We ran PBE on gold tin antimonide (AuSn8Sb) (#21) (under biaxial strain of -1.5% in the (001) plane) and found that its density of electronic states g(E) within roughly 0.2 eV on either side of the Fermi level is 0.511 states/eV per atom, its E(ε) − E(0) is 2.485 meV/atom and its avg. in-plane stress (+ = tension) is -0.923 GPa. We ran PBEsol on SnHfS4 (Cmmm) and found that its a is 8.452 Å, its lattice parameter b is 8.590 Å, its lattice constant c is 3.718 Å, its density ρ is 5.235 g/cm^3 and its avg. NN distance r_NN is 2.498 Å. We ran HSE06@PBE on Ga4Te3Se (#156) ((0001)-plane biaxial strain: +2.25%, cell clamped out of plane) (remark: doubtful: the step to a band edge, which was taken from another method's bands, may not hold here) and found that its calculated VBM–CBM gap is 0.2 eV. When Al8P3NAs4 (#160) is calculated with PBEsol, the density ρ is 3.232 g/cm^3, the avg. NN distance r_NN is 2.254 Å, the a is 7.669 Å and the lattice constant c is 18.84 Å. We ran r²SCAN on hafnium zirconium niobium oxide (HfZrNb2O8) (#38) (under biaxial strain of -1% in the (001) plane) and found that its longest Hf–neighbour distance in the first coordination sphere is 2.366 Å and its lattice strain perpendicular to the (001) planes is 0.543 %. When Mg2ZnO3 (I4/mmm) (+1.6% biaxial strain in the (001) plane) is calculated with PBE0@PBE, the calculated VBM–CBM gap is 5.0 eV. We ran r²SCAN on SrRuO3 (I4/mcm) (+0.5% biaxial strain in the (110) plane) and found that its a is 5.530 Å, its lattice constant c is 8.027 Å, its density ρ is 6.404 g/cm^3, its avg. NN distance r_NN is 2.106 Å, its minimum first-shell distance around Ru is 1.979 Å and its longest Ru–neighbour distance in the first coordination sphere is 2.007 Å. In experiments on unstrained SrRuO3 (orthorhombic perovskite, Pnma), the density is 6518 kg/m³. When intermetallic W2MnGa12 (#8) is calculated with PBE, the a is 5.252 Å, the lattice parameter b is 17.93 Å, the lattice constant c is 5.242 Å and the conventional unit-cell parameter β is 100.7 degrees. We ran HSE06@PBE on GaB2N3 (#42) and found that its calculated E_g (direct) is 4.888 eV. When beryllium zinc sulfide (BeZn3S4) (#156) is calculated with SevenNet-0 (machine-learned potential), the E_f is -0.8 eV atom⁻¹. When zinc diselenide (#164) is calculated with r2SCAN+D3(BJ), the density of electronic states g(E) within roughly 0.2 eV on either side of the Fermi level is 0.643 states/eV per atom and the avg. Fermi velocity v_F is 6.773 10⁵ m/s. We ran PBEsol on In4Se3S (#221) ([111] axis strained uniaxially by +1.5%) and found that its density of electronic states g(E) within roughly 0.2 eV on either side of the Fermi level is 0.505 states/eV per atom, its E(ε) − E(0) is 0.357 meV/atom and its applied uniaxial stress (σ > 0 for tension) is 0.453 GPa. We ran PBEsol on Y2Se2HI (Pmm2) (+3% biaxial strain in the (010) plane, other dimensions held) and found that its avg. NN distance r_NN is 2.559 Å, its minimum first-shell distance around I is 2.999 Å and its longest I–neighbour distance in the first coordination sphere is 2.999 Å. When Mn8TlO13 (R-3) is calculated with PBE+U, the calculated lowest unoccupied minus highest occupied band energy on the Brillouin-zone sampling grid (can exceed the band gap, 0 if smaller than 0.1 eV) is 0.00 eV. We ran PBE on Ge2Si5C (#6) and found that its a is 6.466 Å, its lattice parameter b is 3.708 Å, its lattice constant c is 6.508 Å, its density ρ is 3.357 g/cm^3, its avg. NN distance r_NN is 2.193 Å and its conventional unit-cell parameter β is 109.3 degrees. We ran PBE on magnesium ruthenium phosphide (MgRuP2) (#160) (at 4 GPa) and found that its a is 3.769 Å, its lattice constant c is 19.43 Å, its density ρ is 3.905 g/cm^3, its avg. NN distance r_NN is 2.296 Å, its minimum first-shell distance around P is 2.228 Å and its longest P–neighbour distance in the first coordination sphere is 2.496 Å. When zinc-blende AlP (F-43m) (-1% biaxial strain in the (110) plane) is calculated with HSE06@PBE, the calculated E_g (direct) is 4.026 eV. Experimentally, unstrained AlP (zincblende, F-43m) has a smallest direct gap of 3.62 eV (298 K). When tungsten molybdenum boride (WMoB4) (#164) is calculated with PBEsol, the a is 3.002 Å, the lattice constant c is 27.84 Å, the density ρ is 9.878 g/cm^3, the avg. NN distance r_NN is 1.932 Å, the minimum first-shell distance around B is 1.733 Å and the longest B–neighbour distance in the first coordination sphere is 1.851 Å. We ran PBE on Rb4SeS4 (P-43m) (+3% shear strain between [110] and [001]) and found that its avg. NN distance r_NN is 2.833 Å, its minimum first-shell distance around Se is 2.420 Å and its longest Se–neighbour distance in the first coordination sphere is 2.445 Å. When cadmium zinc telluride (CdZn3Te4) (#156) ([0001] axis strained uniaxially by +1%) is calculated with PBE0, the calculated E_g (direct) is 2.276 eV. We ran PBEsol on GeSi2O6 (#5) ([100] axis strained uniaxially by -3%) and found that its calculated E_g (direct) is 4.513 eV. We ran PBEsol on rock-salt lithium bromide (+3.6% shear deformation between [001] and [110]) and found that its mean electronic dielectric constant ε_∞ is 3.544, its n_∞ (orientational average) is 1.883 and its lowest optical phonon frequency at Γ (imaginary shown as negative) is 226.7 cm-1. Measurements on unstrained LiBr (Fm-3m) find an electronic permittivity of 3.17. Measurements on unstrained LiBr (cubic, Fm-3m) find a refractive index of 1.778 (single crystal, at 1000 nm, 298 K). We ran rev-vdW-DF2 on 1T-tantalum diselenide (under biaxial strain of -2% in the (0001) plane) and found that its a is 3.400 Å, its lattice constant c is 6.354 Å, its density ρ is 8.848 g/cm^3, its avg. NN distance r_NN is 2.595 Å, its minimum first-shell distance around Ta is 2.595 Å and its longest Ta–neighbour distance in the first coordination sphere is 2.595 Å. Experiment gives unstrained TaSe2 (1T, P-3m1) a = 3.477, c = 6.272 Å and a density of 8.569 g/cm³. We ran PBEsol on hafnium thallium aluminum phosphide (HfTlAlP2) (#115) (using the HfTlAlAs2 cell parameters) and found that its avg. NN distance r_NN is 2.661 Å and its average of the 4 shortest interatomic distances from the P site is 2.533 Å. We ran PW91 on δ-tungsten mononitride (#187) and found that its density of electronic states g(E) within roughly 0.2 eV on either side of the Fermi level is 0.533 states/eV per atom, its avg. Fermi velocity v_F is 6.872 10⁵ m/s and its ΔE relative to the WZ phase is 9.00 meV/atom. We ran r²SCAN on GeSe2 (I-42d) and found that its directionally averaged hole effective mass (harmonic mean) is 0.524 m_e. We ran LDA on B2NP (#156) ([1-100] axis strained uniaxially by -1%) and found that its lowest optical phonon frequency at Γ (imaginary shown as negative) is 270.3 cm-1. When intermetallic NiCuAl (#216) (using the RuCuAl cell parameters) is calculated with LDA, the calculated VBM–CBM gap is 0.0 eV. We ran PBE on ruthenium cobalt platinum silicide (RuCoPtSi6) (#156) (+2.25% shear deformation between [1-100] and [0001]) and found that its density of electronic states g(E) within roughly 0.2 eV on either side of the Fermi level is 0.382 states/eV per atom. When tungsten molybdenum nitride (W2MoN3) (#146) is calculated with PET-MAD-S 1.6 (machine-learned potential), the bulk modulus is 251 GPa. When magnesium cadmium scandium oxide (MgCdSc4O8) (#216) is calculated with HSE06, the calculated VBM–CBM gap is 5.3 eV. When InGaAsSb (#160) is calculated with revPBE, the volume per atom is 31 Å^3/atom.